Task: estimate the GGA-PBEsol result for MnAu$_{2}$Ag$_{6}$ (P$\bar{1}$, triclinic).
Answer: min. optical phonon freq. at Γ (imag. as negative) 75.73 cm⁻¹

Task: estimate the LDA result for Sr$_{2}$PdH$_{4}$ (I4/mmm, tetragonal).
Answer: min. optical phonon freq. at Γ (imag. as negative) 98.83 cm⁻¹

Q: What does MACE-MPA-0 (machine-learned potential) give for Ti$_{2}$Rh$_{2}$ZnGa (C2/m, monoclinic)?
A: The min. optical phonon freq. at Γ (imag. as negative) is 41.89 cm⁻¹.

Task: estimate the MACE-MPA-0 (machine-learned potential) result for Ca$_{2}$RuBiO$_{6}$ (Fm$\bar{3}$m, cubic).
Answer: min. optical phonon freq. at Γ (imag. as negative) -247.7 cm⁻¹

Q: What does SevenNet-0 (machine-learned potential) give for K$_{2}$TlAs (Amm2, orthorhombic)?
A: The min. optical phonon freq. at Γ (imag. as negative) is 36.62 cm⁻¹.

Task: estimate the PET-MAD-S 1.6 (machine-learned potential) result for In$_{5}$GaP$_{4}$Sb$_{2}$ (Pmm2, orthorhombic).
Answer: min. optical phonon freq. at Γ (imag. as negative) 31.70 cm⁻¹

Task: estimate the SevenNet-l3i5+D3(BJ) (machine-learned potential) result for LiO2I (P42/ncm).
Answer: min. optical phonon freq. at Γ (imag. as negative) 62.76 cm⁻¹

Q: What does GGA-PBEsol give for L10 NiFe (P4/mmm, tetragonal) (+2.25% uniaxial strain along [110], other dimensions held)?
A: The min. optical phonon freq. at Γ (imag. as negative) is 202.5 cm⁻¹.

Q: What does MACE-MPA-0 (machine-learned potential) give for SrMg2P2 (I4/mmm)?
A: The min. optical phonon freq. at Γ (imag. as negative) is 27.66 cm⁻¹.

Task: estimate the GGA-PBEsol result for Sc$_{2}$PdAg (Fm$\bar{3}$m, cubic).
Answer: min. optical phonon freq. at Γ (imag. as negative) 65.92 cm⁻¹

Task: estimate the SevenNet-l3i5 (machine-learned potential) result for In$_{3}$Ga$_{4}$N$_{4}$As$_{3}$ (R3m, rhombohedral).
Answer: min. optical phonon freq. at Γ (imag. as negative) 28.27 cm⁻¹

Task: estimate the PET-OMat-S (machine-learned potential) result for VHfS4 (I-4).
Answer: min. optical phonon freq. at Γ (imag. as negative) 64.96 cm⁻¹

Q: What does HSE give for ZnWN2 (P63/mmc)?
A: The min. optical phonon freq. at Γ (imag. as negative) is 56.41 cm⁻¹.

Task: estimate the SevenNet-l3i5 (machine-learned potential) result for SrCu$_{3}$InO$_{4}$ (Ama2, orthorhombic).
Answer: min. optical phonon freq. at Γ (imag. as negative) -82.45 cm⁻¹

Q: What does PET-OMAD-S (machine-learned potential) give for In2Ga3P3Sb2 (R3m)?
A: The min. optical phonon freq. at Γ (imag. as negative) is 27.67 cm⁻¹.

Task: estimate the PET-OMat-S (machine-learned potential) result for Sc$_{6}$MoO$_{12}$ (R$\bar{3}$, rhombohedral).
Answer: min. optical phonon freq. at Γ (imag. as negative) 129.8 cm⁻¹

Task: estimate the PET-OMat-S (machine-learned potential) result for Ba2MgBi2 (Cmc21).
Answer: min. optical phonon freq. at Γ (imag. as negative) 39.38 cm⁻¹

Task: estimate the GGA-PBEsol result for Zr$_{2}$C$_{3}$ (Cmcm, orthorhombic).
Answer: min. optical phonon freq. at Γ (imag. as negative) -456.1 cm⁻¹

Task: estimate the MACE-MPA-0 (machine-learned potential) result for Ba$_{2}$GaNbO$_{6}$ (P4/mmm, tetragonal) (-2.4% uniaxial strain along [100], other dimensions held).
Answer: min. optical phonon freq. at Γ (imag. as negative) -84.97 cm⁻¹

Task: estimate the PET-OMat-S (machine-learned potential) result for LaZrP$_{2}$ (R$\bar{3}$m, rhombohedral).
Answer: min. optical phonon freq. at Γ (imag. as negative) 117.4 cm⁻¹

Task: estimate the GGA-PBEsol result for Al$_{7}$NSb$_{6}$ (I$\bar{4}$m2, tetragonal).
Answer: min. optical phonon freq. at Γ (imag. as negative) -98.68 cm⁻¹

Task: estimate the PET-OMat-S (machine-learned potential) result for YbBiO$_{4}$ (I4$_{1}$/amd, tetragonal).
Answer: min. optical phonon freq. at Γ (imag. as negative) 48.60 cm⁻¹

Task: estimate the PET-MAD-S 1.6+D3(BJ) (machine-learned potential) result for C4H10N2O4 (P212121) (at 8 GPa).
Answer: min. optical phonon freq. at Γ (imag. as negative) 67.47 cm⁻¹

Task: estimate the PET-OMat-S+D3(BJ) (machine-learned potential) result for C$_{10}$H$_{8}$Br$_{2}$Fe (P2$_{1}$, monoclinic) (at 2 GPa).
Answer: min. optical phonon freq. at Γ (imag. as negative) 39.37 cm⁻¹